Simulation summary

Compound	Space group	Theory	Remark	m_h* along the heaviest direction [mₑ]
Na2Al2O(BO3)2	P-3m1	a calculation of effective masses (r2SCAN on HSE06's structure, without spin-orbit coupling)	or more	50